DFT results

Ir2Cu2S3O3 in Cm, monoclinic was studied in optPBE-vdW (remark: doubtful: it includes the strain energy of another functional's geometry), where its energy relative to the composition-weighted average of IrCuO3 and IrCuS3 in their C2/m forms equals 75.77 meV per atom.